Simulation summary

interfacial Si dangling bond (O₂Si back-bonds) at the Si(111)/SiO2 interface, 1.4 Å into the amorphous SiO2 from interface 1, total charge 0, reaction: Si• + NH3 → Si-NH2 + H; LC-ωPBE (remark: one path at one site in one model; the released atom ends up bonded, not free; an end point may not be fully relaxed; not checked against measurements); IS energy referenced to the separated reactants, neutral dangling bond and gas-phase NH3: 0.24 eV
Si dangling bond (three C back bonds) near the interface of SiO2 with the polar faces of 4H-SiC, 0.8 Å into the 4H-SiC from interface 1, the Si face, (0001), of 4H-SiC against SiO2, total charge 0, reaction: Si• + NH3 → Si-NH2 + H; DFT (r2SCAN) (remark: one path at one site in one model; an end point may not be fully relaxed; the path dips below its start; not checked against measurements); IS energy referenced to the separated reactants, neutral dangling bond and gas-phase NH3: 0.12 eV